First-principles data

r²SCAN gives Zn16Hf7WO32 (C2/m) (remark: the magnetic order is undecided) a site magnetic moment (max.) of 0.93 μ_B, a magnetic polarization J of 0.03 T and an energy by which FM order is favored over the best competing order of 0.0 meV per magnetic atom.
r²SCAN gives Cu$_2$MgSiSe$_4$ (Pmn2$_1$) a magnetic moment per atom of 0.00 μB per atom.
r²SCAN predicts that the (011) surface of SrFe2(P2O7)2 (P-1) (remark: may be polar) has an E$_{surf}$ of 0.94 J/m².
PBEsol predicts that the (100) surface plane of LiMgCuAl (F$\bar{4}$3m) has an E$_{surf}$ of 1.22 J/m².